Calculated properties

| Compound | Symmetry | Case | Theory | Remark | Result |
|---|---|---|---|---|---|
| complexation reaction [Zr(OH)4(H2O)2] + H4SiO4 ⇌ [Zr(H3SiO4)(OH)3(H2O)2] + H2O in aqueous medium | - | ligand, in any protonation state: silicate | LC-ωPBE-D3(BJ)/SMD//B3LYP-D4 with no outer waters | not checked against measurements, and ωB97M-V/SMD's mean absolute error on binding constants is 8.1 log units | decimal logarithm of the equilibrium constant K at 25 °C 4.9 |
| the gas-phase dissociative electron attachment e⁻ + IrHCl2 → IrHCl + Cl⁻ | - | - | CCSD(T)//ωB97X-D3(BJ) | not checked against measurements | thermochemical threshold at 0 K 0.25 eV |
| α-cristobalite SiO2(101) with 4.9 single Si-OH groups per nm² | - | reaction O-SiMe2(NMe2)* + H → O-SiMe2* + HNMe2 (ligand's removal by a hydrogen atom; following O-H* + SiMe2(NMe2)2 → O-SiMe2(NMe2)* + HNMe2; the grafted Si is bonded to one O of the surface), 1.63 nm² surface cell | HSE06-D3(BJ)//r2SCAN+rVV10 | not checked against measurements; the saddle covers only part of the step | barrier height referenced to the adsorbed state 0.26 eV; ΔE_TS with reactants at infinite separation as reference 0.22 eV; energy barrier of the reverse surface reaction, from adsorbed products 0.03 eV; overall energy barrier including desorption (largest rise from any state to a later one) 0.39 eV |
| Ru_Co in CoSi(100) (Co/Si-terminated, site depth 3.0 Å) | - | - | rev-vdW-DF2 | this method missed its lab check on pure metals; the clean slab may be magnetic | Ru-for-Co substitutional energy E_subst (reference states: pure solid Ru, pure ferromagnetic solid Co) 0.25 eV |
| monoclinic zirconia | P21/c, No. 14 | S_O, charge state +2, at the O site coordinated by 3 Zr at 2.05–2.16 Å | r2SCAN | - | net atomic charge from Bader analysis for one O atom 2.9 Å from the center of the defect -1.36 e; net atomic charge from Bader analysis for one O atom 3.0 Å from the center of the defect -1.35 e; net atomic charge from Bader analysis for one Zr atom 3.2 Å from the center of the defect 2.63 e; net atomic charge from Bader analysis for one O atom 3.3 Å from the center of the defect -1.35 e; mean Bader charge per atom for 2 O atoms lying 3.4 Å from the defect center -1.30 e; net atomic charge from Bader analysis for one O atom 3.8 Å from the center of the defect -1.34 e |
| 4H-silicon carbide | - | C_i-Al_Si pair, 4H polytype, charge state -1, point group Cs | r2SCAN | - | d(C–C) at the defect 1.347 Å; net integrated spin magnetization 0 μB |
| low-density a-InGaZnO4 (ρ = 4.75 g/cm³) | - | O atom (neighbours Ga at 1.84 Å (which has 3 O), In at 2.12 Å (5 O), In at 2.13 Å (6 O); 2.94 Å from the defect) at an O vacancy (charge 0; the missing O was bonded to 2 Ga and 1 Zn; nearest metals Zn at 1.3 Å, Ga at 1.6 Å, Ga at 1.7 Å, Ga at 3.5 Å and In at 3.8 Å), convolved with a 1 eV broadening function, energies calibrated on the observed peak of ZnO | LAK with a full core hole on r2SCAN geometries | not checked against measurements; a learned potential made the glass | O K-edge XANES peak height (absolute cross section, peak 1 of 3) 0.87 Mb; peak absorption cross section at the oxygen K edge (2nd peak out of 3) 0.86 Mb; σ_peak (O K-edge XAS, peak 3 of 3) 0.70 Mb |
| Si–Si hydrolysis of SiH(SiH3)2-SiH3 (silicon cluster model, aqueous, H3PO4-assisted) | - | microsolvated by 3 extra waters, 1 mol/L etchant, associative route | ωB97M-V/SMD//B3LYP-D4 | this method missed its lab check | relative Gibbs energy of the pre-reactive complex (25 °C, separated reactants as zero) 26.3 kJ mol⁻¹; ΔG_IM relative to the sum of the isolated reactants (adduct intermediate, T = 25 °C) 147.1 kJ mol⁻¹; TS2 free energy referenced to the infinitely separated reactants (Si–Si bond rupture and H transfer, 25 °C) 161.7 kJ mol⁻¹; relative free energy of the product complex (PC) at 25 °C, with the sum of the isolated reactants set to zero -25.6 kJ mol⁻¹ |
| clean Ge(001)-(2×1) under +1.5% biaxial strain | - | reaction SiHCl3(g) → SiHCl2* + Cl* (dissociative adsorption; the two halves go to facing atoms of two dimer rows) at whichever two nearby dimer atoms give the lowest path (bare Ge and bare Ge), 2.64 nm² surface cell | r2SCAN+rVV10 | - | TS distance between the Si and Ge atoms that become bonded 2.91 Å; TS distance between the Cl and Ge atoms that become bonded 2.58 Å; transition-state interatomic distance of the Si–Cl bond broken in the reaction 2.18 Å; lower limit of the transition-state imaginary frequency 80 cm-1 |
| SO2/(2×2)-O/Ru(0001) with a quarter monolayer of hcp-site O | - | adsorbed as the whole molecule, 0.99 per square nanometre | r2SCAN+rVV10 | not checked against measurements | adsorption energy, negative when adsorption is favourable -2.09 eV |
| a shorted capacitor of wurtzite Al0.67Sc0.33N (0001) between Ti-ended TiN(111) electrodes | - | 8 cation planes thick, ordered alloy with zigzag chains of the rarer cation, rock-salt TiN strained to fit the film, abrupt single-domain model, planes counted from the interface that the polarization points away from | r2SCAN+rVV10 | not checked against measurements; the electrode is strained by up to 5.6% | LDOS at E_F (cation plane 1) 0.060 per eV per cation; LDOS at E_F (cation plane 2) 0.0073 per eV per cation; LDOS at E_F (cation plane 3) 0.00078 per eV per cation; LDOS at E_F (cation plane 4) 0.00011 per eV per cation; LDOS at E_F (cation plane 5) 0.00020 per eV per cation; LDOS at E_F (cation plane 6) 0.00096 per eV per cation |
| Gd/Ta co-substituted Hf0.5Zr0.5O2 (monoclinic, P21/c) with cation fractions of 12.5% and 12.5%, respectively | - | stress-free, Hf12Zr12Gd4Ta4O64 SQS supercell, one configuration | HSE06 on r2SCAN+rVV10 geometries | not checked against measurements; 4f levels left out | theoretical bandgap (counting any defect levels) 5.0 eV |
| a fault with a vector of about [0.66 -0.34 0.19], which began as the Al-rich antiphase boundary on (1 1 1) with displacement vector 1/2[1 -1 1] in CsCl-type RhAl | - | - | RPBE | not checked against measurements; it slid to another displacement vector as it relaxed | E_APB with the Al chemical potential fixed at its elemental value 0.118 J/m² |
| tetragonal ZnCu2GeTe4 | I-42m, No. 121 | DFT-r2SCAN optimised crystal structure | r2SCAN | without dispersion, so weakly bound layers or chains may lie too far apart; its Fermi surface is small, so slight doping could change this greatly; it has a gap, or nearly one, in some functional, so may be no metal | mean Fermi velocity v_F 3.11 ×10⁵ m/s |
| unsupported AlN(100) film (NaCl structure, Fm-3m, 5 cation layers) | - | pristine surface | r2SCAN+rVV10 | not checked against measurements | effective coordination number in cation layer 1 from the surface, averaged over both faces 5.0; effective coordination number in cation layer 2 from the surface, averaged over both faces 6.0; effective coordination number in cation layer 3 from the surface, averaged over both faces 6.0 |
| (-111) facet of monoclinic HfO2 bearing 2.3 terminal and 2.3 bridging hydroxyl (OH) groups per square nanometer | - | MoO2Cl2 adsorbed, 1.31 nm² periodic slab, gas held at 10 Pa | transition-state theory on ωB97M-V//r2SCAN+rVV10 | not checked against measurements | base-10 logarithm of the equilibrium fractional coverage of the intact adsorbate at 250 °C, without reactions 0.0 |
| α-arsenic triselenide | - | Br_Se, site 4e (2 × As, mean bond length 2.43 Å) | r2SCAN+rVV10 with HSE06 band edges | this method missed its lab check | maximum stable charge state, q_max 1 e; q_min (lowest stable charge state) -1 e |
| ruthenium interstitial in amorphous La2O3 | - | cell average, taking the minimum-energy configuration from each cell | DD-PBE0 on r2SCAN geometries | not checked against measurements; a learned potential made the glass; this method may prefer other sites | ε(4+/3+) − E_v 1.58 eV |
| cubic zirconium carbide | Fm-3m, No. 225 | neutral V_C, μ_C taken from the elemental phase | r2SCAN | not checked against measurements | formation energy E_f 1.1 eV |
| initially bare Si0.5Ge0.5(100), with buckled dimers (p(2×2)), after adsorbing 1.6 Br per nm² | - | 1.23 nm² surface cell | r2SCAN+rVV10 | one random arrangement of the alloy | total number of ruptured back bonds in the cell 0.0 |
| organosilicate glass (SiCOH) with one methyl group to each Si (modelled as Si22C22O33H66) | - | reaction Si-O + HBr → Si-Br + H-O of one molecule with one Si-O bond, at one 1.65 Å bond picked for a low product, with the attacked Si bonded to 3 O and 1 C, and the leaving O to 2 Si at an angle of 128° to the bond | PBE0-D3(BJ) on r2SCAN+rVV10 geometries | the same calculation in r2SCAN+rVV10 missed its lab check on reaction energies; the glass is a bond-switching model | energy change on reaction, starting from the free gas and the gas-free glass (negative when favoured) -0.32 eV |
| substitutional Sn on the Rh site 0.8 Å below the Si-terminated (011) surface of MnP-type RhSi | - | indexed with b < a < c, Sn off-site after relaxation | rev-vdW-DF2 | - | vertical position of Sn above the clean surface's outermost atoms 0.97 Å; Sn off-centering distance 1.81 Å; distance between Sn and the closest Rh atom 2.77 Å; distance between Sn and the closest Si atom 2.81 Å; atoms-in-molecules (AIM) charge of tin 0.45 e; largest host-lattice atomic displacement u_max 0.31 Å |
| Si-O cleavage by aqueous HF/CH3COOH in a SiF3-OSiH3 cluster representing SiO2 | - | extra explicit H2O: 3, etchant: 1 mol/L, preassociated, mechanism: associative, path: alternative to lowest found | ωB97M-V/SMD//B3LYP-D4 | this method missed its lab check | Gibbs free energy of activation ΔG‡ at 25 °C for the greatest climb from the reactants or any previously reached minimum 30.4 kJ mol⁻¹ |
| bcc Mo(211) with one adsorbed F atom per cell | - | 146 Å² surface cell | r2SCAN | not checked against measurements | fraction of reflected electrons with conserved in-plane wavevector 0.86; fraction of electrons undergoing interband reflection 0.21 |
| cubic gold | Fm-3m, No. 225 | freestanding (111) thin film (t = 0.48 nm), 2 monolayers, 300 K, transport along [1-21] | RPBE on rescaled r2SCAN geometries | not checked against measurements | ballistic conductance per unit width for a Fermi level shift of -0.2 eV 5.10 G₀/nm; ballistic conductance per unit width for a Fermi level shift of -0.1 eV 5.43 G₀/nm; ballistic conductance per unit width for a Fermi level shift of +0.1 eV 5.63 G₀/nm; ballistic conductance per unit width for a Fermi level shift of +0.2 eV 5.63 G₀/nm |
| V_O defect in the interface region of a-Al2O3 on a-SiO2 | - | 1.2 Å into the amorphous Al2O3 from interface 1, total charge +2, reaction: H in the O vacancy + H on a nearby anion → the vacancy + H2 | HISS | one path at one site in one model; more than one step, with one saddle converged; the reactants have a lower arrangement; not checked against measurements | forward reaction barrier 0.59 eV |
| gaseous NI⁻ | - | quartet, in loosely held pieces, anion of: nitrogen monoiodide | PBE0-D3(BJ)//ωB97X-D3(BJ) | - | electronic energy of the doublet relative to the quartet 0.27 eV |
| amorphous In-Zn oxide (In:Zn = 2:1) | - | In atom (neighbours O at 2.10, 2.12, 2.12 and 2.18 Å; H at 1.75 Å; nearest metal In at 3.22 Å; 1.75 Å from the defect) at interstitial H (charge -1; as H on metal; nearest metals In at 1.8 Å, In at 1.9 Å, Zn at 2.9 Å, In at 3.0 Å and Zn at 3.4 Å) | r2SCAN ΔSCF | not checked against measurements; a learned potential made the glass; usually not the lowest form at this charge; without the cell's charged background, about 0.2 eV higher per unit of positive charge | In 3d core-level binding energy shift relative to the In average in the defect-free film -0.17 eV |
| amorphous Si3N4 with 4.3 NH2 and 4.3 NH per nm² | - | I atom (bonded to Si) of intact adsorbed SiH2I2, coverage 0.86 per nm² | PBEsol ΔSCF on r2SCAN+rVV10 geometries | not checked against measurements; one small patch, and a learned potential made the glass; the surface is metastable, as it has a lower form; partly dissociated, with a bond stretched by over 18% | chemical shift ΔE_b of the iodine 3d5/2 binding energy relative to iodine bonded to silicon in SiH2I2 vapour -2.74 eV |
| tetragonal (P42/nmc) ZrO2 with Ti on 9.38% of the cation sites | - | stress-free, one quasi-random Zr29Ti3O64 cell | HSE06 on r2SCAN+rVV10 geometries | not checked against measurements | offset of the highest occupied level from that of the polar Pca2_1 phase, aligned at the anions -0.11 eV; conduction band edge relative to that of the polar Pca21 phase, with levels aligned at the anions 0.30 eV |
| Si-N bond breaking by H2O (H3PO4-assisted, aqueous, Si3N4 cluster model Si(NHSiH3)(NH2)2-NHSiH3) | - | microsolvated by 3 extra waters, 1 mol/L etchant, associative route | ωB97M-V/SMD//B3LYP-D4 | this method missed its lab check | electronic energy of the product complex relative to the isolated reactants -158.0 kJ mol⁻¹ |
| SiH2Cl2 on a ScSi(010) surface terminated by both Sc and Si atoms (indexed with c < a < b) | - | - | RPBE//rev-vdW-DF2 | the same calculation in rev-vdW-DF2 missed its lab check on binding energies; some starts fell apart, so it may be short-lived | harmonic ΔG_ads at 200 °C, 10 Pa -0.39 eV; harmonic ΔG_ads at 300 °C, 10 Pa -0.16 eV; harmonic ΔG_ads at 400 °C, 10 Pa 0.07 eV |